Calculated properties

Compound & Symmetry & Case & Theory & Formation energy per atom [eV atom⁻¹] \\
\hline
cubic scandium silver carbide (ScAgC) & F-43m & - & DFT-r2SCAN & 0.1 \\
tetragonal Ta2Cu intermetallic & I4/mmm & no spin & DFT-r2SCAN & 0.2 \\
triclinic bismuth oxide (Bi4O7) & P-1 & - & DFT-r2SCAN & -1.2 \\
ScBi & P63/mmc & - & r2SCAN+rVV10 & -0.9 \\
BAsF6 & P-1 & - & r2SCAN+rVV10 & -2.6 \\
tetragonal iron scandium tantalum sulfide (FeSc2TaS6) & I-4m2 & - & r2SCAN+rVV10 & -1.5 \\
monoclinic hafnium phosphide (Hf3P4) & C2/m & - & r2SCAN+rVV10 & -1.0 \\
Zr2PtGe & P21/m & - & DFT-r2SCAN & -1.0 \\
tetragonal rubidium samarium gallium hydride (RbSmGaH7) & I4/mmm & - & DFT-r2SCAN & -0.2 \\
tetragonal molybdenum iron aluminum silicide (MoFe3Al6Si2) & P4/mmm & - & DFT-r2SCAN & -0.3 \\
monoclinic nickel niobium nitride (NiNb2N4) & C2/m & - & DFT-r2SCAN & -0.7 \\
Chevrel phase CaMo6S8 & - & - & DFT-r2SCAN & -1.0 \\